Simulation summary

We ran LDA on r2SCAN+rVV10 geometries on a substrate-free Hf₀.₅Zr₀.₅O₂ film with a thickness of 3 cation layers, cut parallel to the (111) plane of the polar Pca21 crystal ([001] polar axis, Hf and Zr on alternating atomic planes, H₂O adsorbed on both surfaces at 4 per 45 Å² each) (remark: not checked against measurements; includes the effect of the field from its faces' net charge) and found that its excess energy per surface area (mean of both faces, relative to the crystal and free H2O at 0 K) is -0.667 J/m² and its energy relative to the bulk monoclinic (P21/c) phase and free H2O at 0 K is -271.6 meV per cation.

We ran r2SCAN+rVV10 on a freestanding HfO₂ membrane with (110) faces and 8 cation layers, derived from the cubic Fm-3m polymorph (after adsorption of 3 H₂O per 36 Å² on each of the two surfaces) (remark: not checked against measurements; the film left that phase as it relaxed, and what it became depends on the search) and found that its excess energy per surface area (mean of both faces, relative to the crystal and free H2O at 0 K) is -0.768 J/m² and its energy relative to the bulk monoclinic (P21/c) phase and free H2O at 0 K is -12.2 meV per cation.

We ran r2SCAN on r2SCAN+rVV10 geometries on a free-standing (101) film of 3 cation layers cut from tetragonal (P42/nmc) ZrO2 (indexed on a 3.6 × 3.6 × 5.2 Å cell, in-plane lattice relaxed, with areas as cut, bare) (remark: not checked against measurements; the film left that phase as it relaxed, and what it became depends on the search) and found that its excess energy per surface area (mean of both faces, relative to the crystal) is 1.024 J/m², its energy relative to the bulk monoclinic (P21/c) phase is 564.1 meV per cation and its magnitude of the difference between its faces' vacuum levels is 0.00 eV.